DFT results

With r²SCAN+U, we obtain for Ni2MgF6 (space group P4_2/mnm) an elastic shear modulus of 47 GPa and an E of 125 GPa.